Simulation summary

Compound & Space group & Method & Result \\
\hline
BaMnTeO6 & Imma & r2SCAN+U & max. atomic moment 2.46 μ_B; magnetization 0.00 T; min(E_non-FM) − E_FM -9 meV per magnetic atom \\
orthorhombic Fe3SnSb2 & Cmmm & PBEsol & max. atomic moment 1.65 μ_B; magnetization 0.00 T; magnitude of the spin polarization at the Fermi level 0.0 %; min(E_non-FM) − E_FM -44 meV per magnetic atom \\